Simulation summary

compound, symmetry, functional, result
BiAlO3, R-3c, r2SCAN meta-GGA, 2p-projected electron count per O site in the occupied bands 5.1; VBM-referenced center of mass of the occupied O 2p partial DOS -2.87 eV
U2CdRb2Se6, C2/m, r2SCAN+rVV10, 4p-projected electron count per Rb site in the occupied bands 6.0; Rb 4p-band center vs. E_F (occupied states) -11.71 eV; 4d-projected electron count per Cd site in the occupied bands 10; Cd 4d-band center vs. E_F (occupied states) -9.03 eV; 6d-projected electron count per U site in the occupied bands 2.4; 5f-projected electron count per U site in the occupied bands 2.9
Tl2NaPSe4, I-42m, r2SCAN+rVV10, 6s-projected electron count per Tl site in the occupied bands 1.9; VBM-referenced center of mass of the occupied Tl 6s partial DOS -4.43 eV; 6p-projected electron count per Tl site in the occupied bands 1.0; 3p-projected electron count per P site in the occupied bands 2.9; 4p-projected electron count per Se site in the occupied bands 4.5; VBM-referenced center of mass of the occupied Se 4p partial DOS -2.23 eV
C18H17Cl2NO5, P1, r2SCAN+rVV10, 2p-projected electron count per C site in the occupied bands 2.7; VBM-referenced center of mass of the occupied C 2p partial DOS -5.09 eV; 1s-projected electron count per H site in the occupied bands 0.7; VBM-referenced center of mass of the occupied H 1s partial DOS -5.70 eV; 2p-projected electron count per O site in the occupied bands 4.4; VBM-referenced center of mass of the occupied O 2p partial DOS -4.10 eV
MoO8P2, P21/c, r2SCAN meta-GGA, 4d-projected electron count per Mo site in the occupied bands 3.4; VBM-referenced center of mass of the occupied Mo 4d partial DOS -4.75 eV; 3p-projected electron count per P site in the occupied bands 1.1; VBM-referenced center of mass of the occupied P 3p partial DOS -5.41 eV; 2p-projected electron count per O site in the occupied bands 4.9; VBM-referenced center of mass of the occupied O 2p partial DOS -3.04 eV
YPaN2Te, I4mm, r2SCAN meta-GGA, 2p-projected electron count per N site in the occupied bands 3.8; VBM-referenced center of mass of the occupied N 2p partial DOS -2.68 eV; 5s-projected electron count per Te site in the occupied bands 1.7; VBM-referenced center of mass of the occupied Te 5s partial DOS -10.44 eV; 5p-projected electron count per Te site in the occupied bands 4.5; VBM-referenced center of mass of the occupied Te 5p partial DOS -1.92 eV
C12H12Br2CuN2O3, P-1, r2SCAN+rVV10, 2p-projected electron count per N site in the occupied bands 3.4; VBM-referenced center of mass of the occupied N 2p partial DOS -5.54 eV; 1s-projected electron count per H site in the occupied bands 0.6; VBM-referenced center of mass of the occupied H 1s partial DOS -6.38 eV; 3d-projected electron count per Cu site in the occupied bands 9.2; VBM-referenced center of mass of the occupied Cu 3d partial DOS -2.46 eV
Ga2NiTa6, P-62m, r2SCAN meta-GGA, 4p-projected electron count per Ga site in the occupied bands 2.5; Ga 4p-band center vs. E_F (occupied states) -3.02 eV
VBaOF4, Fdd2, r2SCAN+U, 2p-projected electron count per F site in the occupied bands 5.7; VBM-referenced center of mass of the occupied F 2p partial DOS -4.48 eV
VPd6Hg, P4/mmm, r2SCAN meta-GGA, 3d-projected electron count per V site in the occupied bands 3.7; V 3d-band center vs. E_F (occupied states) -2.19 eV; 4d-projected electron count per Pd site in the occupied bands 9.3; Pd 4d-band center vs. E_F (occupied states) -2.70 eV; 5d-projected electron count per Hg site in the occupied bands 9.9; Hg 5d-band center vs. E_F (occupied states) -7.41 eV
La4N2BrCl, P-6m2, r2SCAN meta-GGA, 5d-projected electron count per La site in the occupied bands 1.8; La 5d-band center vs. E_F (occupied states) -2.49 eV; 4f-projected electron count per La site in the occupied bands 0.2; La 4f-band center vs. E_F (occupied states) -2.50 eV; 2p-projected electron count per N site in the occupied bands 3.9; N 2p-band center vs. E_F (occupied states) -3.46 eV
Sn2NiFeNb2, I-42d, r2SCAN meta-GGA, 4d-projected electron count per Nb site in the occupied bands 4.3; VBM-referenced center of mass of the occupied Nb 4d partial DOS -2.04 eV; 3d-projected electron count per Fe site in the occupied bands 7.0; VBM-referenced center of mass of the occupied Fe 3d partial DOS -1.27 eV; 3d-projected electron count per Ni site in the occupied bands 8.8; VBM-referenced center of mass of the occupied Ni 3d partial DOS -2.37 eV
Sr2Cs3Br2Cl5, I4/mmm, r2SCAN+rVV10, 5p-projected electron count per Cs site in the occupied bands 6.0; VBM-referenced center of mass of the occupied Cs 5p partial DOS -6.39 eV; 4p-projected electron count per Br site in the occupied bands 5.8; VBM-referenced center of mass of the occupied Br 4p partial DOS -0.25 eV; 3p-projected electron count per Cl site in the occupied bands 5.8; VBM-referenced center of mass of the occupied Cl 3p partial DOS -1.34 eV
BiInAg, F-43m, r2SCAN+rVV10, 4d-projected electron count per Ag site in the occupied bands 9.8; Ag 4d-band center vs. E_F (occupied states) -5.38 eV; 5s-projected electron count per In site in the occupied bands 1.5; In 5s-band center vs. E_F (occupied states) -5.10 eV; 5p-projected electron count per In site in the occupied bands 1.9; 6s-projected electron count per Bi site in the occupied bands 1.8
Sn2Rh3Zr2, R3m, r2SCAN meta-GGA, 5p-projected electron count per Sn site in the occupied bands 2.9; Sn 5p-band center vs. E_F (occupied states) -3.59 eV
Sn2Au6Ba, P4/mmm, r2SCAN meta-GGA, 5p-projected electron count per Sn site in the occupied bands 3.2; Sn 5p-band center vs. E_F (occupied states) -3.32 eV
IrMg8Ge2, C2/m, r2SCAN meta-GGA, 5d-projected electron count per Ir site in the occupied bands 8.8; Ir 5d-band center vs. E_F (occupied states) -2.39 eV; 4s-projected electron count per Ge site in the occupied bands 1.8; Ge 4s-band center vs. E_F (occupied states) -8.67 eV; 4p-projected electron count per Ge site in the occupied bands 4.5; Ge 4p-band center vs. E_F (occupied states) -2.77 eV
ZrAl2Er2Ba5O13, P63/mmc, r2SCAN meta-GGA, 5p-projected electron count per Ba site in the occupied bands 5.9; VBM-referenced center of mass of the occupied Ba 5p partial DOS -11.11 eV; 5d-projected electron count per Er site in the occupied bands 1.4; VBM-referenced center of mass of the occupied Er 5d partial DOS -2.26 eV; 3p-projected electron count per Al site in the occupied bands 0.8; VBM-referenced center of mass of the occupied Al 3p partial DOS -2.73 eV
barium cuprate, Cmcm, r2SCAN meta-GGA, 5p-projected electron count per Ba site in the occupied bands 5.9; VBM-referenced center of mass of the occupied Ba 5p partial DOS -11.85 eV; 3d-projected electron count per Cu site in the occupied bands 9.3; VBM-referenced center of mass of the occupied Cu 3d partial DOS -3.07 eV; 2p-projected electron count per O site in the occupied bands 5.2; VBM-referenced center of mass of the occupied O 2p partial DOS -2.84 eV
Ru2Sc3Ge, P4/mmm, r2SCAN meta-GGA, 4p-projected electron count per Ge site in the occupied bands 3.1; Ge 4p-band center vs. E_F (occupied states) -2.93 eV
Pt2PaAcGe2, P-3m1, r2SCAN meta-GGA, 4p-projected electron count per Ge site in the occupied bands 2.9; Ge 4p-band center vs. E_F (occupied states) -3.04 eV
MnEuOTe2, C2/m, r2SCAN meta-GGA, 2p-projected electron count per O site in the occupied bands 4.9; O 2p-band center vs. E_F (occupied states) -4.01 eV; 5s-projected electron count per Te site in the occupied bands 1.8; Te 5s-band center vs. E_F (occupied states) -11.23 eV; 5p-projected electron count per Te site in the occupied bands 4.4; Te 5p-band center vs. E_F (occupied states) -2.75 eV
Ag3CsCl4, Cmmm, r2SCAN+rVV10, 5p-projected electron count per Cs site in the occupied bands 6.0; VBM-referenced center of mass of the occupied Cs 5p partial DOS -7.92 eV; 4d-projected electron count per Ag site in the occupied bands 9.9; VBM-referenced center of mass of the occupied Ag 4d partial DOS -2.85 eV; 3p-projected electron count per Cl site in the occupied bands 5.6; VBM-referenced center of mass of the occupied Cl 3p partial DOS -3.34 eV
Pd3SrGe2, Imma, r2SCAN meta-GGA, 4d-projected electron count per Pd site in the occupied bands 9.4; Pd 4d-band center vs. E_F (occupied states) -3.63 eV; 4s-projected electron count per Ge site in the occupied bands 1.4; Ge 4s-band center vs. E_F (occupied states) -9.45 eV; 4p-projected electron count per Ge site in the occupied bands 3.0; Ge 4p-band center vs. E_F (occupied states) -3.85 eV
Cu2Lu2O2SeS, P4mm, r2SCAN meta-GGA, 2p-projected electron count per O site in the occupied bands 4.9; VBM-referenced center of mass of the occupied O 2p partial DOS -4.27 eV; 4p-projected electron count per Se site in the occupied bands 4.9; VBM-referenced center of mass of the occupied Se 4p partial DOS -3.39 eV; 3p-projected electron count per S site in the occupied bands 4.9; VBM-referenced center of mass of the occupied S 3p partial DOS -4.20 eV
Nb2MoRu, P4/mmm, r2SCAN meta-GGA, 4d-projected electron count per Nb site in the occupied bands 4.1; Nb 4d-band center vs. E_F (occupied states) -2.87 eV; 4d-projected electron count per Mo site in the occupied bands 5.3; Mo 4d-band center vs. E_F (occupied states) -2.41 eV; 4d-projected electron count per Ru site in the occupied bands 7.3; Ru 4d-band center vs. E_F (occupied states) -3.15 eV
Ca2Al(OH)6Br·2H2O, P-1, r2SCAN+rVV10, 4p-projected electron count per Br site in the occupied bands 5.6; VBM-referenced center of mass of the occupied Br 4p partial DOS -0.51 eV
La4Sb2O, I4/mmm, r2SCAN+rVV10, 5d-projected electron count per La site in the occupied bands 2.1; La 5d-band center vs. E_F (occupied states) -2.05 eV; 4f-projected electron count per La site in the occupied bands 0.2; La 4f-band center vs. E_F (occupied states) -2.40 eV; 5s-projected electron count per Sb site in the occupied bands 1.5; Sb 5s-band center vs. E_F (occupied states) -9.34 eV
Al5Pt3Zr2, Cmc21, r2SCAN meta-GGA, 4d-projected electron count per Zr site in the occupied bands 3.0; Zr 4d-band center vs. E_F (occupied states) -2.33 eV; 5d-projected electron count per Pt site in the occupied bands 9.0; Pt 5d-band center vs. E_F (occupied states) -4.34 eV; 3p-projected electron count per Al site in the occupied bands 2.2; Al 3p-band center vs. E_F (occupied states) -3.57 eV
CuHf2Ge, P21/m, r2SCAN meta-GGA, 4p-projected electron count per Ge site in the occupied bands 3.3; Ge 4p-band center vs. E_F (occupied states) -3.17 eV
Hg(NO3)I, Pnma, r2SCAN+rVV10, 5d-projected electron count per Hg site in the occupied bands 10; VBM-referenced center of mass of the occupied Hg 5d partial DOS -5.41 eV; 2p-projected electron count per N site in the occupied bands 1.8; VBM-referenced center of mass of the occupied N 2p partial DOS -7.70 eV; 5p-projected electron count per I site in the occupied bands 5.2; VBM-referenced center of mass of the occupied I 5p partial DOS -1.52 eV
NaAgSn2Cl6, R3, r2SCAN+rVV10, 4d-projected electron count per Ag site in the occupied bands 9.9; VBM-referenced center of mass of the occupied Ag 4d partial DOS -1.49 eV; 5s-projected electron count per Sn site in the occupied bands 1.9; VBM-referenced center of mass of the occupied Sn 5s partial DOS -4.41 eV; 5p-projected electron count per Sn site in the occupied bands 1.4; 3p-projected electron count per Cl site in the occupied bands 5.5